r²SCAN+rVV10 predicts that a single Ru adatom on Ir(111) under 3% of biaxial tension (remark: functionals disagree on its spin) has a shortest distance to an Ir atom at the transition state of the lowest-barrier hop of 2.38 Å, an adatom z coordinate at the saddle point of the easiest hop, with the clean surface's topmost atom at z = 0 of 1.80 Å, a q_Bader at the saddle point of the easiest hop of 0.33 e and an unsigned Hirshfeld spin moment of the adatom in the transition state for the easiest hop of 2.34 Bohr magnetons. r²SCAN+rVV10 predicts that the Cu monomer on a monolayer of Ir strained pseudomorphically to Ru(0001) (remark: the added element's arrangement is assumed) has a distance to the closest Ir atom at the energetically most favorable site of 2.50 Å, an elevation above the unadsorbed surface's outermost atom at the energetically lowest site of 1.94 Å, an atoms-in-molecules (AIM) charge at the lowest-energy site of 0.29 e, an absolute Hirshfeld spin moment of the adatom at its most stable site of 0.00 Bohr magnetons and a hcp-hollow energy minus fcc-hollow energy of -0.006 eV.